Calculated properties

crystal; space group; theory; result
CoMn; Pm-3m; MACE-MPA-0 (machine-learned potential); enthalpy of formation -0.06 eV atom⁻¹
NbAu4; I4/m; TM; density of states within about 0.2 eV of the Fermi energy 0.939 states/eV per atom